Computed values

[CHGNet 0.3.0 (machine-learned potential)] skutterudite Os4EuSb12, uniaxial [111] strain of +3%: strain energy = -0.233 meV per atom, stress along the uniaxial loading direction (positive for tension) = -0.175 GPa
[LDA] rhenium hexachloride (ReCl6) (R-3), uniaxial [0001] strain of -3% (remark: doubtful): strain energy = 3.623 meV per atom, stress along the uniaxial loading direction (positive for tension) = -1.911 GPa
[PBE+D3(BJ)] CrO3 (Ama2), -1.5% uniaxial strain along [001]: strain energy = 0.343 meV per atom, stress along the uniaxial loading direction (positive for tension) = -0.295 GPa
[PBEsol] LaCuOS (P4/nmm), +1.5% uniaxial strain along [110]: strain energy = 1.309 meV per atom, stress along the uniaxial loading direction (positive for tension) = 1.764 GPa